Computed values

At the PBEsol level, MoRu [P-6m2] (+1.2% (0001) biaxial strain) shows a lattice strain Δd/d<sub>0</sub> of the (0001) planes of -0.782 %.
According to PBEsol, ZrWTi<sub>2</sub>C<sub>4</sub> [R-3m] (+1.5% (0001) biaxial strain) has a lattice strain Δd/d<sub>0</sub> of the (0001) planes of -0.967 %.
According to PBEsol, Co<sub>3</sub>Sn<sub>2</sub> [R-3m] (+1.5% (0001) biaxial strain) has a lattice strain Δd/d<sub>0</sub> of the (0001) planes of -0.902 %.
According to PBE, Na3As-type Rb3As [P63/mmc] (+1% biaxial strain in the (0001) plane) has a lattice strain Δd/d<sub>0</sub> of the (0001) planes of -0.320 %.
According to PBE, hexagonal WSi<sub>2</sub> (-3% (0001) biaxial strain) has a lattice strain Δd/d<sub>0</sub> of the (0001) planes of 2.240 %.
At the PBE level, CdMnO<sub>2</sub> [R-3m] (+1.2% (0001) biaxial strain) shows a lattice strain Δd/d<sub>0</sub> of the (0001) planes of -1.255 %.
At the PBE+D3(BJ) level, Se [P3<sub>1</sub>21] (+2.4% (0001) biaxial strain) shows a lattice strain Δd/d<sub>0</sub> of the (0001) planes of -1.298 %.
At the PBEsol level, rhombohedral NdOF (-1.5% (0001) biaxial strain) shows a lattice strain Δd/d<sub>0</sub> of the (0001) planes of 1.478 %.
According to PBE+D3(BJ), ordered W<sub>0.5</sub>Mo<sub>0.5</sub>SSe [P3m1] (-1% (0001) biaxial strain) has a lattice strain Δd/d<sub>0</sub> of the (0001) planes of 0.368 %.
According to PBE, CdZn<sub>2</sub>O<sub>3</sub> [P3m1] (-2% (0001) biaxial strain) has a lattice strain Δd/d<sub>0</sub> of the (0001) planes of 1.777 %.
According to PBEsol, CoCu<sub>3</sub>Al<sub>3</sub> [R3m] (-1.2% (0001) biaxial strain) has a lattice strain Δd/d<sub>0</sub> of the (0001) planes of 0.656 %.
At the PBEsol level, beta-Si3N4 [P63/m] (+0.5% biaxial strain in the (0001) plane) shows a lattice strain Δd/d<sub>0</sub> of the (0001) planes of -0.205 %.
According to PBE, Fe<sub>6</sub>SnAs [P-6m2] (-1% (0001) biaxial strain) has a lattice strain Δd/d<sub>0</sub> of the (0001) planes of 0.787 %.
According to PBE+D3(BJ), WSSe [P-3m1] (+1.2% biaxial strain in the (0001) plane) has a lattice strain Δd/d<sub>0</sub> of the (0001) planes of -0.412 %.
At the PBE level, LiNbS<sub>3</sub> [R3c] (+0.5% (0001) biaxial strain) shows a lattice strain Δd/d<sub>0</sub> of the (0001) planes of -0.377 %.
At the LDA level, B<sub>2</sub>NP [R3m] (-0.8% (0001) biaxial strain) shows a lattice strain Δd/d<sub>0</sub> of the (0001) planes of 0.226 %.
According to PBE+D3(BJ), α-MgCl2 [R-3m] (-1.2% biaxial strain in the (0001) plane) has a lattice strain Δd/d<sub>0</sub> of the (0001) planes of 0.742 %.
According to PBEsol, GdZnTl [P6<sub>3</sub>/mmc] (-0.8% (0001) biaxial strain) has a lattice strain Δd/d<sub>0</sub> of the (0001) planes of 0.947 %.
At the r²SCAN level, Ga6N3P2As [P3m1] (-2.4% biaxial strain in the (0001) plane) shows a lattice strain Δd/d<sub>0</sub> of the (0001) planes of 1.114 %.
At the LDA level, C14 Laves phase TiFe<sub>2</sub> (-1.6% (0001) biaxial strain) shows a lattice strain Δd/d<sub>0</sub> of the (0001) planes of 1.399 %.
At the PBE level, Mo<sub>3</sub>IrO<sub>8</sub> [R-3] (-2.4% (0001) biaxial strain) shows a lattice strain Δd/d<sub>0</sub> of the (0001) planes of 1.704 %.
According to PBEsol, Ba<sub>3</sub>IrMn<sub>2</sub>O<sub>9</sub> [R3m] (-4.5% (0001) biaxial strain) has a lattice strain Δd/d<sub>0</sub> of the (0001) planes of 2.591 %.
According to PBE+D3(BJ), TiSn<sub>2</sub>S<sub>4</sub>Se<sub>2</sub> [P-3m1] (+1.6% (0001) biaxial strain) has a lattice strain Δd/d<sub>0</sub> of the (0001) planes of -1.220 %.
According to PBEsol, In<sub>5</sub>Sn [R32] (+2% (0001) biaxial strain) has a lattice strain Δd/d<sub>0</sub> of the (0001) planes of -2.425 %.
At the PBEsol level, ordered CdS<sub>0.5</sub>Se<sub>0.5</sub> [P3m1] (+1.5% (0001) biaxial strain) shows a lattice strain Δd/d<sub>0</sub> of the (0001) planes of -1.317 %.
According to PBEsol, GaAlB2N4 [P3m1] (-0.75% biaxial strain in the (0001) plane) has a lattice strain Δd/d<sub>0</sub> of the (0001) planes of 0.213 %.
At the PBE level, La<sub>2</sub>PbTiO<sub>6</sub> [R-3] (+2.4% (0001) biaxial strain) shows a lattice strain Δd/d<sub>0</sub> of the (0001) planes of -1.043 %.
At the PBEsol level, HfZr2N3 [P-6m2] (+0.5% biaxial strain in the (0001) plane) shows a lattice strain Δd/d<sub>0</sub> of the (0001) planes of -0.226 %.
According to PBEsol, Co3Mn2S2 [R-3m] (-3% biaxial strain in the (0001) plane) has a lattice strain Δd/d<sub>0</sub> of the (0001) planes of 2.372 %.
At the PBE+D3(BJ) level, ordered In<sub>0.75</sub>Ga<sub>0.25</sub>Se<sub>0.75</sub>S<sub>0.25</sub> [P3m1] (-1.5% (0001) biaxial strain) shows a lattice strain Δd/d<sub>0</sub> of the (0001) planes of 1.082 %.
According to PBEsol, ordered Sn<sub>0.25</sub>Si<sub>1.75</sub>GeC [P3m1] (-1.6% (0001) biaxial strain) has a lattice strain Δd/d<sub>0</sub> of the (0001) planes of 1.062 %.
According to PBEsol, Mo<sub>6</sub>PbS<sub>8</sub> [R-3] (+1.2% (0001) biaxial strain) has a lattice strain Δd/d<sub>0</sub> of the (0001) planes of -0.565 %.